Calculated properties

Crystal & Space group & System & Method & Remark & Result \\
\hline
ScSCl & Pmmn & sheet, 3 layers & HSE06+D3 & - & theoretical band gap 3.2 eV \\
AgCd & Pm$\bar{3}$m & - & r2SCAN & - & DOS near E$_F$ (about ±0.2 eV) 0.249 states/eV per atom; average Fermi velocity 15.64 10⁵ m/s \\
YNbSi & P4/nmm & (100) slab, 7.9 Å thick & PBEsol & - & γ$_{surf}$ 1.9 J m⁻² \\
MnCr2GeS6 & R3 & neutral H interstitial, 30-atom cell, from the pure elements & LDA & doubtful: it includes the strain energy of another functional's geometry & E$_{form}$ -0.4 eV \\
Au$_4$InGa$_2$ & R$\bar{3}$m & (10$\bar{1}$1) slab, 3.6 Å thick & LDA & - & DOS near E$_F$ (about ±0.2 eV) 0.312 states/eV per atom \\
V$_5$Ni & Cmmm & (010) slab, 18.1 Å thick & r2SCAN & - & electron work function 4.7 eV \\
Ti$_6$TaIn$_5$ & Cmmm & (010) slab, 13.1 Å thick & PBEsol & - & electron work function 4.4 eV \\
BaMnNiP$_2$ & I$\bar{4}$m2 & - & SOGGA11 & - & DOS near E$_F$ (about ±0.4 eV) 0.691 states/eV per atom \\
Sc$_4$CoSb & C2/c & - & PET-OMat-S+D3(BJ) (machine-learned potential) & - & ΔH$_f$ -0.5 eV atom⁻¹ \\
SrZn$_2$F$_6$ & C2/m & (010) slab, 4.0 Å thick & HSE06 & - & ionisation energy 9.3 eV \\
Ba$_5$Ag$_3$ & Fmmm & neutral interstitial helium, 32-atom host supercell & PBEsol & - & DOS near E$_F$ (about ±0.4 eV) 0.974 states/eV per atom \\
Al$_5$Si & P$\bar{6}$2m & (10$\bar{1}$0) slab, 16.9 Å thick & r²SCAN+rVV10 & - & DOS near E$_F$ (about ±0.2 eV) 0.394 states/eV per atom \\
Zn$_2$MnNbO$_6$ & P1 & - & PBEsol & - & volume per atom 11 Å³/atom \\
Sc$_6$InGa & P4/mmm & tantalum-on-scandium substitution (next to 4 In and 8 Sc), substituted fraction x = 1/24 & OFR2 & - & DOS near E$_F$ (about ±0.4 eV) 1.331 states/eV per atom \\
Ti$_4$In$_2$C & I4$_1$/amd & (001) slab, 12.7 Å thick & PBEsol & - & γ$_{surf}$ 1.3 J m⁻² \\
Pt$_3$Cu$_4$ & C2/m & - & HSE12s & - & DOS near E$_F$ (about ±0.2 eV) 0.317 states/eV per atom \\
InSeF & C2/m & - & PET-MAD-S 1.6+D3(BJ) (machine-learned potential) & without LO-TO splitting & top zone-centre optical mode 387 1/cm \\
Pb4SeTe2S & Cmmm & - & r2SCAN & - & volume per atom 32 Å³/atom \\
K2CuP & Cmcm & neutral Cu-on-P antisite, 32-atom cell, from the pure elements & r2SCAN & - & E$_{form}$ 4.1 eV \\
LaYAl2 & P4/mmm & (110) surface, 20.6 Å film & PBEsol & - & DOS near E$_F$ (about ±0.2 eV) 0.523 states/eV per atom \\
SrInAlGe$_2$ & P3m1 & gallium-on-aluminum substitution, substituted fraction x = 1/9 & PBEsol & - & energy of substitution 0.1 eV \\
Mo3Co3Al2 & R32 & (10-10) surface, 10.0 Å film & r2SCAN & - & electron work function 4.6 eV \\
ilmenite NiTiO$_3$ & R$\bar{3}$ & - & N12-SX & - & theoretical band gap 3.6 eV \\
Au$_3$Sb$_2$ & P2$_1$/c & cadmium-on-gold substitution (6-fold site), substituted fraction x = 1/18 & PBEsol & - & average distance from the dopant site to its 6 nearest neighbors 2.853 Å; relative change in mean atomic volume -1.048 % \\